| crystal | symmetry | system | theory | remark | result |
|---|---|---|---|---|---|
| monoclinic Cu1 Te2 Y1 | P2/m | - | r²SCAN | - | density 6.033 g cm⁻³; mean nearest-neighbour distance 2.716 Å; unit-cell edge length a 6.909 Å; lattice constant b 4.334 Å; cell parameter along the c axis 7.496 Å; β (conventional cell) 91.01 degrees |
| tetragonal Ge2 Mg1 Sc1 | P4/mmm | - | AM05 | - | E_f -0.48 eV per atom |
| tetragonal As1 Cu1 Mn1 | P4/nmm | (001) plane strained biaxially by -1% | PBEsol | not the ground state | atomic volume 13.2 Å^3/atom |
| cubic Cu4 Nb1 Pd1 | F-43m | - | MS1 | - | atomic volume 12.7 Å^3/atom |